1. Ir(111)-(2×2) with 0.25 ML of O in fcc sites, surface Ir atom (bonded to 9 Ir, and to N of the adsorbate; 1.0 Å below the adsorbate-free surface's top heavy atom; one of 2 alike) beside intact adsorbed Sn(NMe2)4, coverage 0.98 per nm²: r²SCAN on r²SCAN+rVV10 geometries (remark: partly dissociated, with a bond stretched by over 18%) ground-state Bader charge of Ir 0.16 e, Bader charge on Ir in the core-hole state, including the charge of the hole -0.01 e
2. TiF<sub>2</sub>⁻ formation by electron attachment to gas-phase TiOF<sub>2</sub> with loss of a neutral oxygen atom: PBE0-D3(BJ)//ωB97X-D3(BJ) (remark: not checked against measurements) thermochemical threshold at 0 K 5.64 eV
3. amorphous SiO<sub>2</sub> surface with an OH density of 4.1 nm⁻², full inhibitor layer of tris(dimethylamino)(methyl)silane (bound by SiMe(NMe2)3 + H* → SiC5H15N2* + C2H7N), 1.45 nm² cell, 1.4 molecules per nm²: ωB97M-V//r²SCAN+rVV10 (remark: r2SCAN+rVV10 missed its lab check on layers' densities and losses; one patch of a glass that a learned potential made; the slab has a lower form) average energy change of the reaction per molecule -1.37 eV, reaction energy for reinstating the most weakly bound molecule in the layer -1.35 eV
4. low-density a-InGaZnO<sub>4</sub> (ρ = 4.75 g/cm³), H atom (neighbours Zn at 1.76 Å (which has 3 O), Zn at 1.78 Å (4 O); nearest O at 2.26 and 2.35 Å) with the most spin in its sphere at interstitial H (charge 0; as H on metal; nearest metals Zn at 1.8 Å, Zn at 1.8 Å, In at 2.7 Å, Ga at 2.9 Å and In at 3.1 Å): HSE06 on r²SCAN geometries (remark: a learned potential made the glass; the structure isn't a minimum in HSE06; this form is never the stable one in HSE06) A<sub>iso</sub>(¹H) 846 MHz, principal ¹H hyperfine coupling constant of least magnitude 842 MHz, ¹H hyperfine coupling tensor principal component (intermediate in magnitude) 846 MHz, ¹H HFCC (largest-magnitude principal component) 851 MHz
5. CH3CHOH adsorbed on Ru(0001) precovered with 1.9 (EtCp) per nm², 1.59 nm² cell: rev-vdW-DF2 (remark: this method missed its lab check on clean surfaces; the clean surface's cell may differ in width) change in adsorbate binding energy from the clean surface (positive = weakened, negative = strengthened) 0.18 eV
6. gaseous Nb(NEt2), name: (diethylamido)niobium: ωB97M-V//ωB97X-D3(BJ) Nb 5s character of the orbital vacated on vertical ionization 68 %, Nb 4d character of the orbital vacated on vertical ionization 26 %, hole-orbital RMS radius (vertical ionisation) 1.9 Å
7. layered hexagonal phase of Al<sub>0.67</sub>Sc<sub>0.33</sub>N with a gallium cation fraction of 16.7%, constrained to stay flat, stress-free, one quasi-random Al24Sc16Ga8N48 cell: HSE06 on r²SCAN+rVV10 geometries (remark: not checked against measurements) ΔE vs. wurtzite (B4) 121.2 meV per formula unit
8. exit-channel complex of the gas-phase SnCl<sub>4</sub> + AlI<sub>3</sub> → SnCl<sub>3</sub>I + AlClI<sub>2</sub> ligand exchange, singlet: ωB97X-D3(BJ) Sn–Cl distance (bond broken in the reaction) 2.98 Å, Mayer bond order of the Sn–Cl bond broken in the reaction 0.27, Al–I distance (bond broken in the reaction) 4.42 Å, Mayer bond order of the Al–I bond broken in the reaction 0.00, Sn-I bond distance (bond that forms during the reaction) 2.58 Å, Mayer bond order of the Sn–I bond formed in the reaction 1.17
9. non-polar Pbcn phase of HfO<sub>2</sub> with 6.25% of the cations replaced by Y and 1.56% of the O sites vacant for charge compensation, stress-free, one quasi-random Hf30Y2O63 cell: HSE06 on r²SCAN+rVV10 geometries (remark: not checked against measurements) total energy difference with respect to the polar Pca2_1 polymorph 29.9 meV per formula unit
10. gas-phase dissociation PMe2(OtBu)⁺ → PMe(OtBu) + CH3⁺: ωB97M-V//ωB97X-D3(BJ) (remark: not checked against measurements) E<sub>diss</sub> at 0 K 5.30 eV
11. exchange reaction TaF<sub>5</sub>(g) + SiCl<sub>4</sub>(g) → TaClF<sub>4</sub>(g) + SiCl<sub>3</sub>F(g): ωB97X-D3(BJ) length of the reacting Ta–F bond in the first reactant 1.85 Å, MBO of the reacting Ta–F bond in reactant 1 1.07, net charge on the Ta atom in reactant 1 by Hirshfeld partitioning 1.04 e, Si–Cl bond length (reacting bond, second reactant) 2.02 Å, Si–Cl Mayer bond order in the second reactant (reacting bond) 1.25, net atomic charge of Si in the second reactant from Hirshfeld analysis 0.34 e
12. wurtzite Al<sub>0.83</sub>Sc<sub>0.17</sub>N alloyed with In at 12.5% of the cation sites, stress-free, one quasi-random Al34Sc8In6N48 cell: LDA stiffened longitudinal acoustic velocity along c 8.69 km/s
13. aqueous [Zn(C<sub>3</sub>H<sub>3</sub>NS)(H<sub>2</sub>O)<sub>5</sub>]²⁺ ion, octahedral, singlet, ligand bound by 1 ring N; ligand, in any protonation state: thiazole: B3LYP-D4/C-PCM with no outer waters distance from the most positive H to its bonded O atom 0.971 Å, zero point energy E<sub>ZP</sub> 469.1 kJ mol⁻¹, CN of Zn 6
14. CsCl-type RuAl(110) / Si-terminated fluorite NiSi2(111) junction, listed from the bottom up, strained by up to 1.4%, each crystal's close-packed rows turned from the last one's by 9°: r²SCAN (remark: an idealized interface) interlayer spacing (between the lower RuAl and the upper NiSi2) 1.98 Å, shortest Al-Si nearest-neighbor distance from the bottom RuAl to the top NiSi<sub>2</sub> 2.43 Å, shortest Al-Ni nearest-neighbor distance from the bottom RuAl to the top NiSi<sub>2</sub> 2.44 Å, shortest Ru-Si nearest-neighbor distance from the bottom RuAl to the top NiSi<sub>2</sub> 2.27 Å, shortest Ru-Ni nearest-neighbor distance from the bottom RuAl to the top NiSi<sub>2</sub> 2.77 Å
15. bare Cu(110) surface, reaction [C4H9S]* + Hf(NMe2)4 → NMe2* + [C4H9S]Hf(NMe2)3 (Hf(NMe2)4 = tetrakis(dimethylamido)hafnium) at a full inhibitor layer of butanethiol (bound by BuSH → C4H9S* + ½ H2; 5.6 per nm²), less one molecule per cell,, 1.08 nm² cell, gas at 10 Pa: transition-state theory on r²SCAN+rVV10 (remark: not checked against measurements; a higher saddle may lie on the way; a surface atom is drawn up, over an unknown barrier; an inhibitor lifts off the surface, over an unknown barrier; from a constrained structure, not a true saddle; the true top may be higher; with estimated vibrations) log10 of the frequency factor for reaction of the adsorbed molecule in s⁻¹ at 250 °C 9.9, log10 of the forward rate constant from the adsorbed state (s⁻¹) at 250 °C -14.6
16. 8-formula-unit anatase TiO<sub>2</sub> cell containing 2 Al_Ti and 1 oxygen vacancy (V_O), lowest arrangement found, (001) film at -2% biaxial strain, space group P1, the ideal anatase cell's axes a ≤ b: PBEsol on r²SCAN+rVV10 geometries (remark: not checked against measurements; the anatase cell is partly reconstructed; functionals give different forms of the anatase cell) average Born effective charge of Al along the a axis 3.38 e, average Al Born charge Z* parallel to b 3.00 e, mean Born effective charge Z*<sub>cc</sub> of Al 3.71 e, average Born effective charge of Ti along the a axis 5.34 e, average Ti Born charge Z* parallel to b 5.46 e, mean Born effective charge Z*<sub>cc</sub> of Ti 5.03 e
17. (Sc, Nb) co-doped SrTiO<sub>3</sub> perovskite (1 Sc and 1 Nb on Ti sites per 8 f.u.), lowest arrangement found, stress-free, space group Cm, pseudocubic axes a ≤ b ≤ c: LDA (remark: the same calculation in r2SCAN+rVV10 missed its lab check; functionals give different space groups; the cell is polar, so this may be a frozen ferroelectric's response; omits the quantum motion that keeps real SrTiO3 non-polar) polar soft-mode frequency ω<sub>SM</sub> along a 128 1/cm, soft-mode frequency (E ∥ b) 24 1/cm, soft-mode frequency ω<sub>s</sub> in the c direction 24 1/cm, soft-mode dielectric strength normalised to the sum over all polar phonons (E ∥ a) 0.18, soft-mode dielectric strength normalised to the sum over all polar phonons (E ∥ b) 0.82, soft-mode fraction of the ionic dielectric constant along c 0.82
18. pre-reaction complex of the gas-phase ligand exchange MoCl<sub>4</sub> + SiH<sub>2</sub>Cl<sub>2</sub> → MoHCl<sub>3</sub> + SiHCl<sub>3</sub>, triplet: PBE0-D3(BJ)//ωB97X-D3(BJ) (remark: not checked against measurements) H − H(separated reactants) at 298 K -15.6 kJ mol⁻¹
19. the aqueous cleavage of the Si-N bond of Si(NH2)(OH)2-N(SiH3)2 (a cluster model of silicon nitride) by F⁻, 3 further explicit waters, etchant at 1 mol/L, associative path: ωB97M-V/C-PCM//B3LYP-D4 (remark: this method missed its lab check) ΔG of the reactant complex vs. separated reactants (25 °C) 12.9 kJ mol⁻¹, Gibbs free energy change at 25 °C from the separated reactants to transition state 1 (Si-F bond-forming step) 44.3 kJ mol⁻¹, Gibbs free energy of the intermediate (adduct) relative to the separated reactants at 25 °C 25.2 kJ mol⁻¹, free energy of the second transition state (Si–N bond breaking) relative to the isolated reactants at 25 °C 75.4 kJ mol⁻¹, G<sub>rel</sub> of the product complex (25 °C, reference: infinitely separated reactants) -8.5 kJ mol⁻¹
20. trisilylamine adsorbed on Si(100)-(2×1), with one H on each dimer atom, coverage 0.85 per nm², intact: r²SCAN+rVV10 surface deformation energy 0.00 eV, deformation energy of the adsorbate 0.03 eV, interaction energy of the strained adsorbate and surface in the distortion/interaction analysis -0.45 eV, non-local dispersion part of the adsorption energy -0.31 eV
21. HfO<sub>2</sub> (polar orthorhombic, Pca2_1) co-doped with La on 6.25% and Si on 3.12% of cation sites, with charge-compensating vacancies on 1.56% of the O sublattice, stress-free, one quasi-random Hf29La2SiO63 cell, single domain, axis 1 the long one and 3 along the polarization as counted from fluorite: LDA (remark: not checked against measurements; a more distorted form of the stress-free polar phase is lower) elastic stiffness C<sub>44</sub> 82 GPa, elastic stiffness C<sub>55</sub> 78 GPa, elastic stiffness C<sub>66</sub> 114 GPa
22. silicon monovacancy on the mixed ruthenium–silicon termination of CsCl-type RuSi(211), ideal cut: RPBE (remark: not checked against measurements; this ideal face wouldn't be stable in equilibrium) effective formation energy (stoichiometric bulk reference, 300 °C) 1.78 eV
23. MoF6 adsorbed on amorphous Si2N2O with 1.7 NH2, 3.4 OH and 3.4 NH per nm², coverage 0.85 per nm², intact: r²SCAN+rVV10 (remark: not checked against measurements; one small patch, and a learned potential made the glass; the surface is metastable, as it has a lower form) energy of adsorption, negative when adsorption is favorable -0.70 eV
24. wurtzite AlN with Mg on 4.17% of the cation sites and Si on 4.17% of the cation sites, stress-free, one quasi-random Al44Mg2Si2N48 cell, lowest unconstrained path found for polarization reversal in 48 formula units: r²SCAN+rVV10 transition-state volume per cation 21.12 Å^3, axial ratio c/a at the transition state 1.614, calculated band-gap energy (at the transition state) 4.13 eV